DFT results

According to r2SCAN+U, Ba2Cu(BO3)2 (C2/m) has an absolute value of the nuclear quadrupole coupling constant of copper of 32.2 MHz, a frequency of the uppermost Cu NQR line of 16.2 MHz, a main component Vzz of the EFG tensor at B of 2.72 ×10²¹ V/m², a B-site field-gradient asymmetry parameter of 0.22, an absolute value of the nuclear quadrupole coupling constant of boron of 2.67 MHz and a frequency of the uppermost B NQR line of 1.34 MHz.
According to r2SCAN+U, CaV(CO3)2 (R-3) has an absolute value of the nuclear quadrupole coupling constant of vanadium of 0.037 MHz, a frequency of the uppermost V NQR line of 0.008 MHz, a main component Vzz of the EFG tensor at C of 2.97 ×10²¹ V/m², a C-site field-gradient asymmetry parameter of 0.00, a main component Vzz of the EFG tensor at O of 12.3 ×10²¹ V/m² and an O-site field-gradient asymmetry parameter of 0.90.
At the DFT-r2SCAN level, ScTi5Ga3 (P63/mcm) shows an absolute value of the nuclear quadrupole coupling constant of gallium of 12.6 MHz and a frequency of the uppermost Ga NQR line of 6.96 MHz.
At the DFT-r2SCAN level, Gd(SO4)(OH) (P21/c) shows an absolute value of the nuclear quadrupole coupling constant of hydrogen of 0.280 MHz, a frequency of the uppermost H NQR line of 0.211 MHz, a main component Vzz of the EFG tensor at S of 1.66 ×10²¹ V/m², a S-site field-gradient asymmetry parameter of 0.47, an absolute value of the nuclear quadrupole coupling constant of sulfur of 2.78 MHz and a frequency of the uppermost S NQR line of 1.44 MHz.
At the DFT-r2SCAN level, HfTaAl6 (P4/mmm) shows an absolute value of the nuclear quadrupole coupling constant of tantalum of 1802 MHz and a frequency of the uppermost Ta NQR line of 386 MHz.
At the DFT-r2SCAN level, sodalite-type Li4Be3(PO4)3Br shows an absolute value of the nuclear quadrupole coupling constant of beryllium of 0.087 MHz, a frequency of the uppermost Be NQR line of 0.044 MHz, a main component Vzz of the EFG tensor at P of -0.124 ×10²¹ V/m², a P-site field-gradient asymmetry parameter of 0.00, a main component Vzz of the EFG tensor at O of 9.33 ×10²¹ V/m² and an O-site field-gradient asymmetry parameter of 0.33.
At the DFT-r2SCAN level, HfNbZn6 (P4/mmm) shows an absolute value of the nuclear quadrupole coupling constant of niobium of 18.0 MHz and a frequency of the uppermost Nb NQR line of 3.01 MHz.
According to DFT-r2SCAN, NaLuCu2P2 (P-3m1) has an absolute value of the nuclear quadrupole coupling constant of lutetium of 45.3 MHz, a frequency of the uppermost Lu NQR line of 9.71 MHz, a main component Vzz of the EFG tensor at Cu of 9.34 ×10²¹ V/m², a Cu-site field-gradient asymmetry parameter of 0.00, an absolute value of the nuclear quadrupole coupling constant of copper of 49.7 MHz and a frequency of the uppermost Cu NQR line of 24.9 MHz.
According to DFT-r2SCAN, SrPt4Ga2 (P4_2/mnm) has an absolute value of the nuclear quadrupole coupling constant of gallium of 36.2 MHz and a frequency of the uppermost Ga NQR line of 18.1 MHz.
At the r2SCAN+U+rVV10 level, Rb2NaCuBr5 (Cmc2_1) shows an absolute value of the nuclear quadrupole coupling constant of copper of 68.6 MHz and a frequency of the uppermost Cu NQR line of 34.3 MHz.
At the DFT-r2SCAN level, PdAu4In (C2/m) shows an absolute value of the nuclear quadrupole coupling constant of indium of 76.8 MHz and a frequency of the uppermost In NQR line of 12.8 MHz.
At the DFT-r2SCAN level, Au2ZnBi (P2_1/m) shows an absolute value of the nuclear quadrupole coupling constant of bismuth of 181 MHz and a frequency of the uppermost Bi NQR line of 30.1 MHz.